First-principles data

We ran PBEsol on LaH2F (space group P6/mmm) (+1.6% uniaxial deformation along [11-20], cell otherwise fixed) and found that its lowest optical phonon at the zone centre (negative if imaginary) is 52.08 cm⁻¹.
We ran MACE-MPA-0 (machine-learned potential) on KScHf2O6 (space group I-42m) and found that its lowest optical phonon at the zone centre (negative if imaginary) is -220.4 cm⁻¹.
When ordered Ba0.5Sr0.5ZrO3 (space group I-42m) is calculated with PBEsol, the lowest optical phonon at the zone centre (negative if imaginary) is -56.51 cm⁻¹, the mean electronic relative permittivity is 4.818, the long-wavelength refractive index (mean over directions) is 2.195 and the birefringence (extraordinary less ordinary index) is 0.028.
We ran rVV10 on alpha-GeSe ((100) biaxial strain, ε∥ = +2%, ε⊥ = 0) and found that its lowest optical phonon at the zone centre (negative if imaginary) is 22.30 cm⁻¹.
We ran SevenNet-l3i5 (machine-learned potential) on BaSnZr2O6 (space group Pmm2) and found that its lowest optical phonon at the zone centre (negative if imaginary) is 32.63 cm⁻¹.
We ran GFN1-xTB (tight binding) on GeSi7 (space group P-43m) and found that its lowest optical phonon at the zone centre (negative if imaginary) is 99.48 cm⁻¹.
When Ni (space group P63/mmc) is calculated with PBEsol, the lowest optical phonon at the zone centre (negative if imaginary) is 104.7 cm⁻¹.
When Ba2YNbO6 (space group Fm-3m) is calculated with PBEsol, the lowest optical phonon at the zone centre (negative if imaginary) is -103.2 cm⁻¹.